Computed values

CoFeSi [#12]
functional: r2SCAN
remark: the magnetic order is undecided
total magnetic moment per atom: 0.00 μB per atom

CdOsSc2 [#221]
functional: r2SCAN+rVV10
total magnetic moment per atom: 0.00 μB per atom

Y2Mn2O5 [Pnma]
functional: r2SCAN+U
total magnetic moment per atom: 0.00 μB per atom

FeY4As4O [#11]
functional: r2SCAN+rVV10
remark: the magnetic order is undecided
total magnetic moment per atom: 0.00 μB per atom

HfNiBi2O6 [#11]
functional: r2SCAN+U+rVV10
total magnetic moment per atom: 0.00 μB per atom

InSiPS2 [#16]
functional: r2SCAN+rVV10
total magnetic moment per atom: 0.00 μB per atom

RuFeMn2O6 [#148]
functional: r2SCAN+U
total magnetic moment per atom: 0.20 μB per atom

Zr4Sb2O11 [C2/c]
functional: r2SCAN
total magnetic moment per atom: 0.00 μB per atom

ScCoTe [#216]
functional: r2SCAN
total magnetic moment per atom: 0.00 μB per atom

cobalt dioxide [#122]
functional: r2SCAN+U
total magnetic moment per atom: 0.00 μB per atom

CuPbO2 [#164]
functional: r2SCAN+U+rVV10
total magnetic moment per atom: 0.00 μB per atom

NiSc2Se5 [P-3]
functional: r2SCAN+rVV10
total magnetic moment per atom: 0.00 μB per atom

TaHfCuTe5 [#14]
functional: r2SCAN+rVV10
total magnetic moment per atom: 0.00 μB per atom

ZrTiO4 [P2/c]
functional: r2SCAN+U
total magnetic moment per atom: 0.00 μB per atom

CrYLaO6 [#1]
functional: r2SCAN
total magnetic moment per atom: 0.00 μB per atom

IrTiO4 [#65]
functional: r2SCAN
total magnetic moment per atom: 0.00 μB per atom

Sc2SrO2 [#12]
functional: r2SCAN
total magnetic moment per atom: 0.00 μB per atom

In2SrBaSe5 [#9]
functional: r2SCAN
total magnetic moment per atom: 0.00 μB per atom

PtBeSe3 [#194]
functional: r2SCAN+rVV10
total magnetic moment per atom: 0.00 μB per atom

ZrCuBa2N3 [#129]
functional: r2SCAN
total magnetic moment per atom: 0.00 μB per atom

BaWF8 [P212121]
functional: r2SCAN
total magnetic moment per atom: 0.00 μB per atom

YCuNiS4 [P21/m]
functional: r2SCAN+rVV10
remark: the magnetic order is undecided
total magnetic moment per atom: 0.00 μB per atom

InPdF5 [#15]
functional: r2SCAN
total magnetic moment per atom: 0.00 μB per atom

Ga2Fe2Te5 [#81]
functional: r2SCAN+rVV10
total magnetic moment per atom: 0.00 μB per atom